1. La3Au4Zn2 (C2/m): r2SCAN meta-GGA DOS(E_F) 0.70 per eV per atom
2. Au4Pd15Mn (P4/mmm): r2SCAN meta-GGA DOS(E_F) 0.93 per eV per atom
3. Pt3V12Si (Pmmm): r2SCAN meta-GGA DOS(E_F) 1.14 per eV per atom
4. Pd2InSn2 (Pmmn): r2SCAN meta-GGA DOS(E_F) 0.31 per eV per atom
5. Al6ZnFe5 (Cmmm): r2SCAN meta-GGA DOS(E_F) 0.34 per eV per atom
6. InTlCd2La4 (R-3m): r2SCAN meta-GGA DOS(E_F) 0.52 per eV per atom
7. Pt3RhNiW (Cmcm): r2SCAN meta-GGA DOS(E_F) 0.73 per eV per atom
8. RhFe2 (Cmmm): r2SCAN meta-GGA DOS(E_F) 0.22 per eV per atom
9. Ir4VLa2Si3 (P-4m2): r2SCAN meta-GGA DOS(E_F) 0.44 per eV per atom
10. BiSn3Ni12 (P4/mmm): r2SCAN meta-GGA DOS(E_F) 0.27 per eV per atom
11. MnNbSi (P4/nmm): r2SCAN meta-GGA DOS(E_F) 0.49 per eV per atom
12. Sn4Pt3MgSr2 (P-4m2): r2SCAN meta-GGA DOS(E_F) 0.44 per eV per atom
13. GaIn2Mg (P4/mmm): r2SCAN meta-GGA DOS(E_F) 0.33 per eV per atom
14. ZnCuPtPd (F-43m): r2SCAN meta-GGA DOS(E_F) 0.17 per eV per atom
15. K2CeU2S6 (C2/m): r²SCAN+rVV10 DOS(E_F) 0.22 per eV per atom
16. AuIr3La2Si4 (P-4m2): r2SCAN meta-GGA DOS(E_F) 0.48 per eV per atom
17. BaMn2Ru4O11 (C2/c): r²SCAN+U DOS(E_F) 0.29 per eV per atom
18. CaRh2Ge2 (I4/mmm): r2SCAN meta-GGA DOS(E_F) 0.27 per eV per atom
19. NiPtPoO6 (P42nm): r²SCAN+U DOS(E_F) 0.13 per eV per atom
20. Sn2ZnAgBa (I-4m2): r2SCAN meta-GGA DOS(E_F) 0.32 per eV per atom
21. V2Sb (I4/mmm): r2SCAN meta-GGA DOS(E_F) 0.38 per eV per atom
22. Ga2Pd2MgBa (P-3m1): r2SCAN meta-GGA DOS(E_F) 0.51 per eV per atom
23. Zn2Rh5Hf (I4/mmm): r2SCAN meta-GGA DOS(E_F) 0.45 per eV per atom
24. Pd4VNb (C2/m): r2SCAN meta-GGA DOS(E_F) 0.51 per eV per atom
25. Nb2CrCo3 (R-3m): r2SCAN meta-GGA DOS(E_F) 0.96 per eV per atom
26. Cr2P3 (C2/m): r2SCAN meta-GGA DOS(E_F) 0.18 per eV per atom
27. Y2MoRu5B2 (P4/mbm): r2SCAN meta-GGA DOS(E_F) 0.52 per eV per atom
28. Cr2Mo2Ti (Cmcm): r2SCAN meta-GGA DOS(E_F) 0.71 per eV per atom
29. Al7NiLa2 (I41md): r2SCAN meta-GGA DOS(E_F) 0.21 per eV per atom
30. Zn6Ir2Mg (R-3m): r2SCAN meta-GGA DOS(E_F) 0.26 per eV per atom
31. CoRuRh2Ir4 (P2/m): r2SCAN meta-GGA DOS(E_F) 1.02 per eV per atom
32. Sc2C (Fd-3m): r2SCAN meta-GGA DOS(E_F) 0.55 per eV per atom